Simulation summary

* a-Si:H (27 at.% H, ρ = 2.068 g/cm³): r2SCAN+rVV10 (remark: a learned potential made the glass) Young's modulus 75.5 GPa, mean coordination 3.99, mean bond length 2.344 Å, formation energy 0.217 eV/atom, pressure 1.6 GPa
* a-Si0.85N0.15:H (20 at.% H, ρ = 2.341 g/cm³): r2SCAN+rVV10 (remark: a learned potential made the glass) Young's modulus 109 GPa, mean coordination 3.83, mean bond length 2.192 Å, formation energy -0.00663 eV/atom, pressure 2.9 GPa
* a-Si0.193C0.747N0.06:H (17 at.% H, ρ = 2.179 g/cm³): r2SCAN+rVV10 (remark: a learned potential made the glass) Young's modulus 167 GPa, mean coordination 3.37, mean bond length 1.641 Å, formation energy 0.245 eV/atom, pressure 0.18 GPa
* a-SiN0.754 (ρ = 2.733 g/cm³): r2SCAN+rVV10 (remark: a learned potential made the glass) Young's modulus 197 GPa, mean coordination 3.56, mean bond length 1.925 Å, formation energy -0.684 eV/atom, pressure -3.4 GPa